DFT results

* a-InGaZnO4, O atom (bonded to 1 Ga and 2 Zn; 2.74 Å from the defect) at an O vacancy holding two H (charge +2; as one H on metal and a hydroxyl; the missing O was bonded to 2 Ga and 1 Zn; nearest metals Ga at 1.8 Å, Ga at 1.9 Å, Zn at 2.5 Å, Zn at 3.9 Å and Ga at 3.9 Å): LAK on r2SCAN geometries (remark: such values missed their lab check; a learned potential made the glass) quadrupole coupling C_Q of ¹⁷O 5.58 MHz